Simulation summary

## reaction Zr(N(CH3)2)(Cp)* → Zr(N(CH3)2)* + (Cp)* on Al-terminated D023-ZrAl3(110)
rev-vdW-DF2 results
remark: this method missed its lab check
forward barrier E$_{a}$,fwd, referenced to the adsorbed reactant: 2.26 eV

## reaction Pt(CH3)3(Cp)* → Pt(cyclo[CCHCHCHCH])(CH3)3* + H* on Si-terminated PtSi(011) (axes b < a < c) precovered with 17.7 Pt per nm², supercell area of 1.58 nm²
rev-vdW-DF2 results
remark: this method missed its lab check on clean surfaces' barriers; an adsorbed state may be short-lived; the surface itself rearranges
forward barrier E$_{a}$,fwd, referenced to the adsorbed reactant: 0.96 eV

## reaction SiH$_{3}$N(CH$_{3}$)$_{2}$* → N(CH$_{3}$)$_{2}$* + SiH$_{3}$* on Si-terminated CoSi$_{2}$(111) precovered with 1.8 PF$_{3}$ per nm², supercell area of 1.12 nm²
RPBE//rev-vdW-DF2 results
remark: a lower path may have been missed; the reactant is unbound in this method, so this means little
forward barrier E$_{a}$,fwd, referenced to the adsorbed reactant: 0.45 eV

## Ir(CH$_{2}$CHCH$_{2}$)$_{3}$* → Ir(CH$_{2}$CHCH$_{2}$)$_{2}$(CH$_{2}$CCH$_{2}$)* + H* on Ir(211) precovered with 5.5 H/nm², supercell area of 1.82 nm²
r²SCAN+rVV10//rev-vdW-DF2 results
remark: the same calculation in rev-vdW-DF2 missed its lab check on clean surfaces' barriers
forward barrier E$_{a}$,fwd, referenced to the adsorbed reactant: 0.91 eV
transition-state energy relative to that on the clean surface, both referenced to the gas phase: 1.59 eV